{"compound": "PuO2", "space_group": "Fm-3m", "system": "N substituting for O, 1 in 16", "method": "HSE", "M_tot per cell [Bohr magnetons]": 31, "largest atomic spin magnetic moment [Bohr magnetons]": 3.632}
{"compound": "BiIn₆Sb₂Se₃", "space_group": "C2/m", "method": "BLYP", "average DOS within approximately ±0.4 eV of the Fermi level [states/eV per atom]": 0.341}
{"compound": "Co₄Sb₂Sc", "space_group": "P4₂/mnm", "system": "(100) face, 10.9 Å film", "method": "DFT-LDA", "E_vac − EF [eV]": 4.74}
{"compound": "S₈SnTi₂Zr", "space_group": "P3m1", "system": "Se substitutional on S (site 2 of 8), 1 in 24", "method": "LC-ωPBE", "calculated width of the largest electronic gap close to EF [eV]": 5.522, "calculated highest occupied to lowest unoccupied eigenvalue gap [eV]": 5.522}